Calculated properties

* HfZrC$_{2}$O$_{8}$ (I$\bar{4}$m2): PBE (remark: doubtful: the k-points may have missed a band edge, or a crossing of bands) direction-averaged hole mass m$_{h}$ (harmonic mean) 2.165 mₑ
* YInN2 (I41/amd): LDA direction-averaged hole mass m$_{h}$ (harmonic mean) 0.606 mₑ
* HfSeTe, ultrathin sheet: LDA (remark: doubtful: the gap is so narrow that the bands may be inverted) direction-averaged hole mass m$_{h}$ (harmonic mean) 0.531 mₑ
* InGaAl₂Se₆ (Cm): r²SCAN (remark: doubtful) direction-averaged hole mass m$_{h}$ (harmonic mean) 0.841 mₑ
* Ga$_{2}$PAs (P3m1): PBE direction-averaged hole mass m$_{h}$ (harmonic mean) 0.123 mₑ
* TiGeO$_{4}$ (Pmn2$_{1}$): RPBE direction-averaged hole mass m$_{h}$ (harmonic mean) 1.795 mₑ
* polar orthorhombic HfO$_{2}$ (Pca2$_{1}$), +1% uniaxial strain parallel to [100]: PBE direction-averaged hole mass m$_{h}$ (harmonic mean) 1.957 mₑ, E$_{strained}$ − E$_{unstrained}$ 0.895 meV per atom, tension-positive uniaxial stress 2.768 GPa
* Ga3P2N (Cmc21): PBEsol direction-averaged hole mass m$_{h}$ (harmonic mean) 0.490 mₑ